First-principles data

| crystal | space group | theory | result |
|---|---|---|---|
| Ru6Al4SiGe | #12 | r²SCAN | shortest distance from Si to its first shell of neighbours 2.507 Å; longest distance from Si to its first shell of neighbours 2.574 Å |
| Mg3IrAu2 | #123 | GGA-PBEsol | volume 16.3 Å³ per atom |